Simulation summary

titanium tin oxide (TiSnO<sub>3</sub>) (#11), vacancy on the O sublattice (V<sub>O</sub>), Wyckoff position 2e (0.81, 0.25, 0.33), at the chemical potential limit most favorable to the defect by r²SCAN+rVV10 with HSE06 band edges → formation energy (E<sub>F</sub> = E<sub>g</sub>/2) 2.01 eV